Simulation summary

[RPBE on rescaled PBEsol geometries] Co (P63/mmc), cleavage through a sheet of Ru on Co sites in the (0001) plane, 4.78 Ru per nm² or 1 per 4 primitive cells of the plane, neutral cell, cut between atomic planes 1.98 Å apart (remark: the same calculation in PBEsol missed its lab check): change in relaxed ideal work of fracture per Ru atom (energy at the new surface minus that in the bulk, negative if embrittling) = -0.13 eV, change in relaxed work of separation ΔW_sep/W_sep,0 relative to the pure crystal = -2.6 %
[PBEsol on rescaled r2SCAN geometries] platinum (Fm-3m), (111) cleavage through a layer of substitutional Ru on Pt sites, 1 Ru per 4 primitive in-plane unit cells (planar density 3.72 × 10¹⁴ cm⁻²), electrically neutral cell, fracture plane between layers initially 2.27 Å apart (remark: the same calculation in r2SCAN missed its lab check): change in relaxed ideal work of fracture per Ru atom (energy at the new surface minus that in the bulk, negative if embrittling) = 0.51 eV, change in relaxed work of separation ΔW_sep/W_sep,0 relative to the pure crystal = 8.3 %